Pt3ZrTeSe7 (P3m1), Br-for-Se substitution (Br_Se) (site 7 of 7), sublattice concentration 1/21 | r2SCAN+D3(BJ)+SOC (remark: doubtful: it includes the strain energy of another functional's geometry) | ΔE_sub 0.58 eV